DFT results

Calculations on fergusonite LaNbO₄ (#15) with PBEsol yield a minimum first-shell distance around Nb of 1.855 Å and a largest Nb–ligand distance in the first coordination shell of 1.927 Å.

With r²SCAN, we obtain for Nb₄As₃P (#5) a minimum first-shell distance around Nb of 2.561 Å and a largest Nb–ligand distance in the first coordination shell of 2.632 Å.